DFT results

Calculations on SrNi10P6 in Pnma with r2SCAN yield a ΔEf of -0.67 eV atom⁻¹. Calculations on a C_i center in hexagonal SrAl2O4 in P6_3 with r2SCAN yield a binding energy of a single interstitial C atom of -5.35 eV, a volume change on inserting one C atom of 9.6 Å3 and a total magnetic moment of the cell with one extra C atom relative to the pristine cell of 0.00 Bohr magnetons.